Calculated properties

Crystal & Symmetry & Case & Method & Remark & Result \\
\hline
reaction Sc(Me-amd)Cp2(g) + 4 [Al(CH3)2Cl]2(g) → Al3Sc(s) + AlCp(g) + 4 Al(CH3)Cl2(g) + 17/5 CpH(g) + CH3NCCH2(g) + HCN(g) + 59/5 H2(g) & - & Me-amd: N,N'-dimethylacetamidinate & optB88-vdW//rev-vdW-DF2 & this method missed its lab check, putting depositions too far uphill & electronic reaction energy 19.68 eV; reaction free energy with each gas at 1 bar (200 °C) 7.15 eV; reaction free energy with each gas at 1 bar (300 °C) 5.04 eV; reaction free energy with each gas at 1 bar (400 °C) 2.94 eV \\
O_i in low-density a-InGaZnO4 (ρ = 5.24 g/cm³) & - & at a site where it rests at charge 0 as a peroxide ion, with O bonded to In at 2.15 Å, In at 2.43 Å, and O bonded to In at 2.15 Å, In at 2.23 Å & DD-PBE0 & a learned potential made the glass; not checked against measurements, and a related check on crystals missed; one site in one model; includes a lasting rearrangement of the glass & transition level below conduction band (0/-2) 1.58 eV; transition level above valence band (0/-2) 2.26 eV \\
aqueous cleavage of the Si-Si bond of SiH3-SiH3 (a cluster model of silicon) by HO2⁻ (keeping its O-O bond) & - & 3 further explicit waters, etchant at 1 mol/L, associative path & DLPNO-CCSD(T)/CBS//B3LYP-D4 plus ωB97M-V/SMD solvation & this method missed its lab check & Gibbs energy barrier at 25 °C (largest rise from the reactants or any minimum reached first) 68.2 kJ/mol; log10 of the Eyring rate per bond in s⁻¹ (25 °C, 1 mol/L of etchant) 0.8 \\
gas-phase dissociative ionization e⁻ + TiCp2Me → TiCpMe + Cp⁺ + 2 e⁻ & - & - & PBE0-D3(BJ)//ωB97X-D3(BJ) & not checked against measurements & thermochemical threshold energy at 0 K 12.13 eV \\
dissociation of gaseous W(CO)2(PH3) into W(CO)2 and PH3 & - & - & r²SCAN-D4//ωB97X-D3(BJ) & not checked against measurements & bond dissociation energy at 0 K 2.03 eV \\
reaction HCOOH* + O* → HCOO* + OH* on Mo(110) precovered with 10.7 O per nm² & - & 1.12 nm² cell & RPBE//rev-vdW-DF2 & not checked against measurements; the layer rearranges into a lower form than its reference; the layer has a lower arrangement that the search missed & reaction energy (each species adsorbed separately) -0.44 eV \\
amorphous In-Ga-Zn oxide (In:Ga:Zn = 1:1:4) & - & O atom (bonded to 1 In and 2 Zn; 3.69 Å from the defect) at interstitial H (charge -1; as a hydroxyl; nearest metals Zn at 2.4 Å, Zn at 2.4 Å, Ga at 3.1 Å, In at 3.4 Å and Ga at 3.4 Å) & LAK on r²SCAN geometries & such values missed their lab check; a learned potential made the glass; metals trap two of the electrons, and in HSE06 such forms are almost never as stable as charge +1 & quadrupole coupling C_Q of ¹⁷O 4.29 MHz \\
bare ruthenium(0001) & - & reaction MoCp2H2 → C10H11Mo* + H* (by C-H scission; MoCp2H2 = bis(cyclopentadienyl)dihydridomolybdenum), 1.01 nm² cell, gas at 10 Pa & transition-state theory on r²SCAN+rVV10 & this method missed its lab check on sticking probabilities; crowded by its periodic images; the adsorbed molecule has a nearly broken bond & Arrhenius activation energy of the reaction from the adsorbed state (250 °C) 0.76 eV; log10 of the prefactor of the reaction from the adsorbed state in s⁻¹ (250 °C) 13.1; log10 of the rate constant of the reaction from the adsorbed state in s⁻¹ (250 °C) 5.8 \\
N3 Ta4 & I4/mmm & Ni substitutional on N, an ordered alloy, the lowest of the inequivalent sites & optB86b-vdW on r²SCAN geometries & not checked against measurements & solution energy (against bulk Ni and N2) 4.79 eV \\
gaseous SiHI(CH3)2 & - & - & ωB97X-D3(BJ) & - & dipole moment 2.36 D \\
β-phase Si3N4(0001) with surface group densities of 6.0 nm⁻² (NH2) and 6.0 nm⁻² (NH) & - & reaction N-H* + N-SiH2Cl* → (N)2SiH2* + HCl (later ligand exchange; following N-H* + SiH2Cl2 → N-SiH2Cl* + HCl; the grafted Si is bonded to one NH of the surface), 1.50 nm² cell & r²SCAN+rVV10 & this method missed its lab check on barriers; may be largely strain & activation barrier 1.74 eV \\
bare tungsten(110) & - & full inhibitor layer of methanesulfonic acid (bound by MeSO3H → CH3SO3* + ½ H2), 1.48 nm² cell, 6.1 molecules per nm² & r²SCAN+rVV10 & - & work function 3.09 eV \\
gas-phase dissociative ionization e⁻ + ZnEt(OSiMe3) → ZnEt + OSiMe3⁺ (rearranged) + 2 e⁻ & - & - & PBE0-D3(BJ)//ωB97X-D3(BJ) & not checked against measurements & thermochemical threshold energy at 0 K 10.39 eV \\
freestanding (001)-oriented nonpolar Pbcn HfO2 thin film with a thickness of 6 cation layers & - & indexed on a 4.9 × 5.7 × 5.2 Å cell, with 1 H2O taken up on each face per 28 Å² cell & HSE06 on r²SCAN+rVV10 geometries & not checked against measurements; sensitive to the arrangement of H; the k-mesh can miss a band edge & electron affinity (from the bulk band edge, mean of both faces) 1.04 eV \\
gaseous SbEt⁻ & - & doublet, anion of: ethylantimony & ωB97X-D3(BJ) & - & zero-point energy 1.735 eV; lowest harmonic wavenumber 226 cm-1; highest harmonic wavenumber 3114 cm-1 \\
freestanding (001)-oriented Hf0.5Zr0.5O2 thin film 4 cation layers thick, cut from the ferroelectric orthorhombic Pca2_1 phase & - & polar axis c, Hf and Zr in alternate planes, 1×2 cell, with 1 × (O²⁻ added on the positive face and O²⁻ taken off on the negative face) per 53 Å² cell & r²SCAN+rVV10 & not checked against measurements; it may have no barrier to the lower form; only metastable; the k-mesh can miss a band edge & ionisation energy (polarization's positive face) 7.93 eV; ionisation energy (polarization's negative face) 7.21 eV; electron affinity (polarization's positive face) 4.19 eV; electron affinity (polarization's negative face) 3.46 eV; calculated band gap (counting any surface states) 3.75 eV \\
Si vacancy on Si-terminated fluorite CoSi2(111) & - & ideal cut, lowest-energy termination & DFT-r2SCAN & not checked against measurements; the vibrations may not be converged with the k-points; the vibrations' electronic state is unsure; this ideal face wouldn't be stable in equilibrium & Vineyard attempt frequency 9.9 THz \\
bixbyite In2O3 & - & In vacancy, charge -2, spin 1/2, on the In site with 6 O at a mean 2.19 Å, about C1 symmetry, nucleus: In with 6 O at 2.11 to 2.24 Å, 2.23 Å from the atom with the most spin & DD-PBE0 on HSE06 geometries & this charge is never the stable one & quadrupole coupling eQVzz/h of ¹¹⁵In 161 MHz; net spin on the atom (in its Voronoi cell) -0.006 electrons \\
Cu2O(100) model of the Cu native oxide, with 5.6 bridging OH sites per nm² & - & tetrakis(dimethylamido)hafnium adsorbed on a full inhibitor layer of ethanol (bound by EtOH + OH* → C2H5O* + H2O; 5.6 per nm²), less one molecule per cell,, 1.43 nm² cell & r²SCAN+rVV10 & not checked against measurements & molecular adsorption energy (negative if bound) -0.68 eV \\
(31-40) 180° domain wall in wurtzite MgTe & - & an IDB* with a kink every 3½ cells, whose step moves those kinks, at +3% biaxial strain across the polar axis & r²SCAN+rVV10 & not checked against measurements & wall energy 60.4 mJ/m²; barrier for the whole wall to move one step 31.7 mJ/m²; field that removes the barrier for the whole wall to move at 0 K 16 MV/cm; change in polarization across the wall 80.0 μC/cm² \\
gas-phase dissociative ionization e⁻ + GaMe2(CH2tBu) → GaMe(CH2tBu)⁺ + CH3 + 2 e⁻ & - & - & r²SCAN-D4//ωB97X-D3(BJ) & not checked against measurements & thermochemical threshold energy at 0 K 8.62 eV \\
CoCl2(10-14) slab & - & ligand transfer Cl* + Zn(C2H5)2 → C2H5* + ZnCl(C2H5), which hands C2H5 to a top Co atom (originally bonded to 5 Cl), 1.49 nm² cell & r²SCAN+rVV10 & its electronic state is in doubt & length of the new C-Co bond in the product 1.98 Å \\
reactant complex of the gas-phase ligand exchange Ru(EtCp)(dmpd) + AlH3 → RuH(EtCp) + AlH2(dmpd) & - & singlet; dmpd: 2,4-dimethylpentadienyl & ωB97X-D3(BJ) & - & Ru-C distance (bond that the reaction breaks) 2.15 Å; Ru-C Mayer bond order (bond that the reaction breaks) 2.88; Al-H distance (bond that the reaction breaks) 1.61 Å; Al-H Mayer bond order (bond that the reaction breaks) 0.92; Ru-H distance (bond that the reaction forms) 3.44 Å; Ru-H Mayer bond order (bond that the reaction forms) 0.04 \\
3C-SiC & F-43m & interstitial K, with the pure elements as reservoirs & DFT-HSE06 & a lower state may be missing; not checked against measurements & formation energy with Fermi level in mid gap 13.40 eV; most stable charge with Fermi level in mid gap 1 e; formation energy with Fermi level at valence band top (charge +1) 12.29 eV; formation energy with Fermi level at valence band top (charge 0) 14.33 eV \\
gas-phase dissociative ionization e⁻ + SbMe2(SMe) → SbMe2⁺ + SMe + 2 e⁻ & - & - & B2GP-PLYP-D3(BJ)//ωB97X-D3(BJ) & not checked against measurements & thermochemical threshold energy at 0 K 10.01 eV \\
substrate-free alpha-Al2O3 film (R-3c corundum) with (11-20) orientation and 6 layers of cations & - & indexed on a 4.8 × 4.8 × 13.0 Å cell, with 4 HF taken up on each face per 36 Å² cell & r²SCAN+rVV10 & not checked against measurements & mean bond length of OH bound to 3 cations (at the surface) 1.94 Å; mean Bader charge of OH bound to 3 cations (at the surface) -0.85 e; mean Bader charge of H2O bound to no cations (at the surface) 0.06 e \\
gas-phase reaction TeMeI → TeMe + I & - & - & r²SCAN-D4//PBE0-D3(BJ) & spin-orbit coupling is treated only roughly & bond dissociation enthalpy at 298 K 163.4 kJ/mol \\
amorphous In-Ga-Zn-O (In:Ga:Zn = 3:1:2) & - & Ga atom (bonded to 4 O; 1.94 Å from the defect) at an O vacancy (charge +2; the missing O was bonded to 1 In, 1 Ga and 2 Zn; nearest metals Ga at 1.9 Å, In at 2.4 Å, Zn at 2.4 Å, Zn at 2.9 Å and Zn at 3.0 Å) & HSE06 on r²SCAN geometries & such values missed their lab check; a learned potential made the glass; includes a lasting rearrangement of the glass & quadrupole coupling C_Q of ⁷¹Ga 27.5 MHz \\
gas-phase reaction YCl2(NiPr2) → YCl2 + NiPr2 & - & - & a collision-limit estimate on CCSD(T)//PBE0-D3(BJ) & not checked against measurements & log10 of an upper bound on the high-pressure rate constant in s⁻¹ (200 °C) -23.5; log10 of an upper bound on the high-pressure rate constant in s⁻¹ (300 °C) -15.9; log10 of an upper bound on the high-pressure rate constant in s⁻¹ (400 °C) -10.6 \\
rutile SnO2 & - & Zr substitutional on Sn, neutral, 1e20 defects/cm³, averaged over directions & PBEsol (partly with r²SCAN force constants) + T-matrix and Boltzmann transport & the same calculation in r2SCAN missed its lab check & lattice thermal conductivity at 300 K (free paths limited by boundaries to 20 nm) 10.4 W/(m K); lattice thermal conductivity at 300 K (free paths limited by boundaries to 100 nm) 19.1 W/(m K); lattice thermal conductivity at 300 K (free paths limited by boundaries to 1000 nm) 29.1 W/(m K) \\
gadolinium- and cerium-doped Pca2_1 ZrO2 with the two dopants on 6.25% and 3.12% of the cation sites respectively and 1.56% of the O sites vacant for charge compensation & - & stress-free, one quasi-random Zr29Gd2CeO63 cell, single domain, axis 1 the long one and 3 along the polarization as counted from fluorite & DFT-HSE06 & not checked against measurements & elastic constant C11 324 GPa; elastic constant C22 384 GPa; elastic constant C33 383 GPa; elastic constant C23 128 GPa; elastic constant C13 102 GPa; elastic constant C12 129 GPa \\
indium gallium oxide (amorphous, 1 In per 1 Ga) & - & O atom (bonded to 1 In and 2 Ga; 3.59 Å from the defect) at an O vacancy (charge +2; the missing O was bonded to 1 In and 2 Ga; nearest metals Ga at 1.8 Å, In at 2.3 Å, Ga at 2.7 Å, Ga at 2.8 Å and In at 3.2 Å) & LAK on r²SCAN geometries & such values missed their lab check; a learned potential made the glass; includes a lasting rearrangement of the glass & quadrupole coupling C_Q of ¹⁷O 4.24 MHz \\